Computed values

| Crystal | Case | Method | Remark | Spin density integrated over the atom's Voronoi cell [electrons] |
|---|---|---|---|---|
| 4H-silicon carbide | vanadium-on-Si substitution paired with a vacancy on the Si sublattice, 4H polytype, charge -2, spin 1/2, on the hexagonal site of Si and the quasi-cubic site of Si, about C1 symmetry, nucleus: V with 4 C at 1.77 to 2.08 Å, part of the defect, 4.38 Å from the atom with the most spin | DD-PBE0 on HSE06 geometries | the ground state is unsure | -0.038 |
| gallium arsenide | Ga-on-As antisite defect paired with an O-on-As substitution, charge 0, spin 1/2, about C1 symmetry, nucleus: Ga with 3 As at 2.46 to 2.50 Å and 1 Ga at 2.49 Å, 2.49 Å from the atom with the most spin | PBEsol on HSE06 geometries | - | 0.074 |
| zircon-type ZrSiO4 | Al-on-Si substitution paired with H at an interstitial site, charge -1, spin 1/2, about C1 symmetry, nucleus: O with 1 Si at 1.61 Å and 2 Zr at 2.21 to 2.22 Å, 2.22 Å from the atom with the most spin | r²SCAN on HSE06 geometries | this charge is never the stable one | 0.027 |
| gallium nitride | Mo at an interstitial site, charge +3, spin 3/2, about Cs symmetry, nucleus: Ga with 4 N at 1.91 to 2.02 Å, 2.81 Å from the atom with the most spin | r²SCAN on HSE06 geometries | - | 0.007 |